First-principles data

unsupported (101) nanosheet comprising 6 cationic layers of t-ZrO2 (P42/nmc), indices referred to a 3.6 × 3.6 × 5.2 Å cell, clean surfaces, 2 Gd substituting for Zr and 1 O vacancy per 45 Å² surface cell, dopants in the top cation layer; one-shot HSE06 on r2SCAN+rVV10 orbitals and geometries (remark: the same calculation in r2SCAN+rVV10 missed its lab check; the doped film is only metastable with the dopants in the middle); segregation energy relative to the film center (negative if favorable): -0.563 eV per Gd